r²SCAN run on TbSmO2Se [#156] finished: density of states effective mass for electrons = 0.99 m0, 300 K effective density of conduction-band states NC = 2.5e+19 cm^-3, energy separation to the next conduction band = 2.11 eV, hole mass = 0.81 m0, mh* (DOS) = 1.9 m0, 300 K effective density of valence-band states NV = 6.8e+19 cm^-3
r²SCAN run on BaLaCuTiO6 [Pmma] finished: density of states effective mass for electrons = 2.9 m0, 300 K effective density of conduction-band states NC = 1.2e+20 cm^-3, ΔE to next CB (same spin) = 0.00 eV, hole mass = 0.88 m0, mh* (DOS) = 3.1 m0, 300 K effective density of valence-band states NV = 1.4e+20 cm^-3
r²SCAN run on Mg-Zr-Rh-Al compound MgZrRhAl [#216] finished: density of states effective mass for electrons = 1.9 m0, 300 K effective density of conduction-band states NC = 6.7e+19 cm^-3, energy separation to the next conduction band = 0.88 eV, hole mass = 1.1 m0, mh* (DOS) = 4.7 m0, 300 K effective density of valence-band states NV = 2.5e+20 cm^-3
r²SCAN run on AcRbGeO4 [#11] finished: density of states effective mass for electrons = 0.43 m0, 300 K effective density of conduction-band states NC = 7e+18 cm^-3, energy separation to the next conduction band = 1.85 eV, hole mass = 2.5 m0, mh* (DOS) = 4.9 m0, 300 K effective density of valence-band states NV = 2.8e+20 cm^-3
r2SCAN+rVV10 run on C14H10F2O4S2 [#2] finished: density of states effective mass for electrons = 7.9 m0, 300 K effective density of conduction-band states NC = 5.6e+20 cm^-3, energy separation to the next conduction band = 0.08 eV, hole mass = 9.8 m0, mh* (DOS) = 7.5 m0, 300 K effective density of valence-band states NV = 5.1e+20 cm^-3
r²SCAN run on ordered Mg0.5Cd0.5S [#12] finished: density of states effective mass for electrons = 0.52 m0, 300 K effective density of conduction-band states NC = 9.5e+18 cm^-3, energy separation to the next conduction band = 1.80 eV, hole mass = 0.57 m0, mh* (DOS) = 0.92 m0, 300 K effective density of valence-band states NV = 2.2e+19 cm^-3
r2SCAN+rVV10 run on C9H3BCl4F2N2 [#2] finished: density of states effective mass for electrons = 7.0 m0, 300 K effective density of conduction-band states NC = 4.6e+20 cm^-3, energy separation to the next conduction band = 0.16 eV, hole mass = 3.5 m0, mh* (DOS) = 4.4 m0, 300 K effective density of valence-band states NV = 2.3e+20 cm^-3
r2SCAN+U run on francium rubidium vanadium fluoride (Fr2RbV3F12) [#148] finished: density of states effective mass for electrons = 24 m0, 300 K effective density of conduction-band states NC = 3e+21 cm^-3, ΔE to next CB (same spin) = 0.00 eV, energy offset to the CBM of the other spin channel = 1.23 eV, mh* (DOS) = 23 m0, 300 K effective density of valence-band states NV = 2.8e+21 cm^-3
r2SCAN+U run on barium thulium molybdenum oxide (Ba2TmMoO6) [#139] finished: density of states effective mass for electrons = 2.1 m0, 300 K effective density of conduction-band states NC = 7.4e+19 cm^-3, ΔE to next CB (same spin) = 0.18 eV, hole mass = 4.1 m0, mh* (DOS) = 4.5 m0, 300 K effective density of valence-band states NV = 2.4e+20 cm^-3
r²SCAN run on CaZr(PO4)2 [C2/m] finished: density of states effective mass for electrons = 2.0 m0, 300 K effective density of conduction-band states NC = 7.3e+19 cm^-3, energy separation to the next conduction band = 0.46 eV, hole mass = 4.4 m0, mh* (DOS) = 11 m0, 300 K effective density of valence-band states NV = 8.7e+20 cm^-3
r²SCAN run on Li2O2 [P42/mnm] finished: density of states effective mass for electrons = 2.2 m0, 300 K effective density of conduction-band states NC = 7.9e+19 cm^-3, energy separation to the next conduction band = 0.00 eV, hole mass = 2.9 m0, mh* (DOS) = 2.8 m0, 300 K effective density of valence-band states NV = 1.2e+20 cm^-3
r2SCAN+rVV10 run on TlRbGeOS2 [#12] finished: density of states effective mass for electrons = 2.0 m0, 300 K effective density of conduction-band states NC = 7.1e+19 cm^-3, energy separation to the next conduction band = 0.48 eV, hole mass = 0.92 m0, mh* (DOS) = 2.9 m0, 300 K effective density of valence-band states NV = 1.2e+20 cm^-3
r2SCAN+U run on Ni3Na4Sb2O10 [#12] finished: density of states effective mass for electrons = 0.42 m0, 300 K effective density of conduction-band states NC = 6.8e+18 cm^-3, ΔE to next CB (same spin) = 1.32 eV, mh* (DOS) = 16 m0, 300 K effective density of valence-band states NV = 1.7e+21 cm^-3, E(VB) − E(VB−1) in the spin channel of the valence-band maximum = 0.09 eV
r2SCAN+rVV10 run on potassium plutonium chloride (KPuCl6) [#12] finished: density of states effective mass for electrons = 6.5 m0, 300 K effective density of conduction-band states NC = 4.1e+20 cm^-3, ΔE to next CB (same spin) = 0.28 eV, hole mass = 3.4 m0, mh* (DOS) = 2.6 m0, 300 K effective density of valence-band states NV = 1e+20 cm^-3
r2SCAN+rVV10 run on aluminum chloride (AlCl3) [#148] finished: density of states effective mass for electrons = 1.3 m0, 300 K effective density of conduction-band states NC = 3.7e+19 cm^-3, energy separation to the next conduction band = 0.83 eV, hole mass = 4.3 m0, mh* (DOS) = 18 m0, 300 K effective density of valence-band states NV = 1.8e+21 cm^-3
r2SCAN+rVV10 run on C4H4Li2O6 [#5] finished: density of states effective mass for electrons = 5.5 m0, 300 K effective density of conduction-band states NC = 3.2e+20 cm^-3, energy separation to the next conduction band = 0.01 eV, hole mass = 3.6 m0, mh* (DOS) = 6.7 m0, 300 K effective density of valence-band states NV = 4.3e+20 cm^-3